Simulation summary

1. gas-phase reaction of Pt(CH3)2(cod) with SiHCl3 giving Pt(SiCl3)(CH3)(cod) and CH4, cod: 1,5-cyclooctadiene: ωB97X-D3(BJ) transition-state entropy at 298 K and 1 bar (relative to the separated reactants, singlet path, step 1 of 2) -193.0 J/(mol K), zero-point contribution to the transition-state enthalpy (relative to the separated reactants, singlet path, step 1 of 2) 5.2 kJ/mol
2. gas-phase ligand-exchange reaction InCl3 + BBr3 → InBrCl2 + BBr2Cl: ωB97X-D3(BJ) transition-state entropy at 298 K and 1 bar (relative to the separated reactants, singlet path, step 2 of 2) -165.9 J/(mol K), zero-point contribution to the transition-state enthalpy (relative to the separated reactants, singlet path, step 2 of 2) 1.0 kJ/mol
3. the gas-phase protolysis RuHF4 + H2 → RuH2F3 + HF: ωB97X-D3(BJ) transition-state entropy at 298 K and 1 bar (relative to the separated reactants, quartet path, step 1 of 2) -92.3 J/(mol K), zero-point contribution to the transition-state enthalpy (relative to the separated reactants, quartet path, step 1 of 2) -6.4 kJ/mol